AlAu3 in #59 | DFT-r2SCAN | net magnetization 0.0 μB per atom
Li2CdGeS4 in Pmn21 | r²SCAN+rVV10 | net magnetization 0.0 μB per atom
InP3Sr3 in #62 | DFT-HSE06 | net magnetization 0.0 μB per atom
AgClF in #14 | DFT-HSE06 | net magnetization 0.0 μB per atom
C49 HfSi2 in Cmcm | DFT-r2SCAN | net magnetization 0.0 μB per atom
BaCuS3Sm in #63 | r²SCANh (remark: 4f moments left out) | net magnetization 0.0 μB per atom
ordered Ta0.5Nb0.5B in #38 | DFT-r2SCAN | net magnetization 0.0 μB per atom
In4MgNi in #123 | r²SCAN+rVV10 | net magnetization 0.0 μB per atom
Nb2PdS6 in #12 | r²SCAN+rVV10 | net magnetization 0.0 μB per atom
AgNaPdSe2 in #12 | DFT-r2SCAN | net magnetization 0.0 μB per atom
alpha-cadmium diphosphide | r²SCAN+rVV10 | net magnetization 0.0 μB per atom
LiN3V2 in #12 | DFT-r2SCAN (remark: the magnetic order is undecided) | net magnetization 0.1 μB per atom
Al2As2CaO7 in #155 | DFT-HSE06 | net magnetization 0.0 μB per atom
Dy2GaPd2 in #15 | DFT-r2SCAN (remark: 4f moments left out) | net magnetization 0.0 μB per atom
Ca3Ga4O9 in #35 | DFT-r2SCAN | net magnetization 0.0 μB per atom
selenium tetrafluoride in #19 | HSE06+D3 | net magnetization 0.0 μB per atom